* epsilon-Ti2N [P42/mnm], neutral N interstitial, 24-atom cell: DFT (PBEsol) largest displacement of a host atom 0.075 Å
* rhombohedral Sc2CSe [R3m, no. 160]: DFT (PBE) a-axis length 3.787 Å, c-axis lattice parameter 20.62 Å, mass density 3.519 g/cm³, average nearest-neighbor distance 2.252 Å, shortest nearest-neighbor distance 2.068 Å